Calculated properties

B4 Os1 Pu1 (010) (Cmmm) (9.4 Å film) was studied in optPBE-vdW (remark: not the ground state; doubtful: it includes the strain energy of another functional's geometry), where its surface formation energy equals 2.72 J m⁻².
Na replacing Ti in rhombohedral BTO (R3m) (1 in 7) was studied in rMS-RPBEl (remark: doubtful: it includes the strain energy of another functional's geometry), where its substitution energy equals 9.51 eV.